## Nb solute at the Σ3 (112)[1-10] STGB in fcc Cu, one solute atom per 0.63 nm²
RPBE results
remark: the same calculation in r2SCAN missed its lab check
segregation energy from a substitutional site in bulk Cu (negative if bound) (most stable site): -0.26 eV